- α-cristobalite SiO$_2$(101) slab bearing 4.9 single silanols (≡Si-OH) per square nanometer of surface, band of the Si-O stretch of OH bonded to Si (one mode per cell) at the reacting site after the step O-H* + Ir(EtCp)(cod) → O-Ir(cod)* + EtCpH (cod = 1,5-cyclooctadiene), simulation cell of 1.6 nm²: PBEsol (remark: not checked against measurements; another conformer than in r2SCAN+rVV10; the product may have lower forms; rough, from few k-points) total in-plane IR intensity per cell (both components added) 250 km/mol